First-principles data

crystal & system & method & remark & shortest bond length Hf-O [Å] & longest bond length Hf-O [Å] & bond length Hf-Cl (to the adsorbate) [Å] \\
\hline
hydroxylated monoclinic HfO2(-111) surface (2.3 terminal OH/nm², 2.3 bridging OH/nm²) & surface Hf atom (bonded to 6 O, and to Cl of the adsorbate; 1.6 Å below the adsorbate-free surface's top heavy atom) beside intact adsorbed SiMe3Cl, adsorbate coverage of 0.76 per nm² & r2SCAN+rVV10 & at best metastable, as a reacted form is lower & 2.03 & 2.24 & 2.85 \\